Computed values

1. Cr3GaN (Pm-3m), on the lattice of Co3GaN: WC total magnetic moment per atom 0.00 μB per atom
2. BaPtSb (P$\bar{6}$m2, hexagonal): PET-MAD-S 1.6 (machine-learned potential) average volume per atom 29.8 Å³/atom